First-principles data

crystal, symmetry, method, states at Fermi level with spin-orbit coupling [per eV per atom]
Zn2Au6Mn, "C2/c, #15", DFT (r2SCAN), 0.23